Calculations on raspite-type lead(II) tungstate with r2SCAN yield an electronic part of the relative permittivity at the r²SCAN level of 4.71. In the lab, PbWO4 (I41/a) shows an electronic permittivity of 4.3 (single crystal, in the basal plane, 293 K, infrared reflectivity oscillator fit).
Calculations on MgSn2O3 (Pnma) with r2SCAN yield an electronic part of the relative permittivity at the r²SCAN level of 6.43.